r2SCAN meta-GGA gives F on O's site next to P on Si's site in alpha-quartz SiO2 (P3221) (charge -2) a mean Bader charge on 2 O atoms at 3.7 Å from the defect centre of -1.62 e, a net Bader charge of one oxygen atom located 3.8 Å from the centre of the defect of -1.61 e, a net Bader charge of one oxygen atom located 4.0 Å from the centre of the defect of -1.60 e, a net Bader charge of one silicon atom located 4.1 Å from the centre of the defect of 3.22 e, a net Bader charge of one oxygen atom located 4.5 Å from the centre of the defect of -1.61 e and a net Bader charge of one oxygen atom located 4.7 Å from the centre of the defect of -1.61 e. r2SCAN on r2SCAN+rVV10 geometries predicts that a surface O atom (bonded to H and 2 Al, and to Hf of the adsorbate; 0.1 Å above the adsorbate-free surface's top heavy atom) beside the adsorbed product of the step O-H* + O-HfCl3* → (O)2HfCl2* + HCl (earlier: HfCl4 binds at O-H and loses Cl as HCl) on hydroxylated alpha-phase Al$_{2}$O$_{3}$ (0001) with 15.3 × 10¹⁴ bridging OH groups per cm² (coverage 0.73 per nm²) (remark: the product may have lower forms) has a ground-state q$_{Bader}$(O) of -1.45 e and a QTAIM charge of O in the presence of the core hole, including the hole's charge of -0.90 e.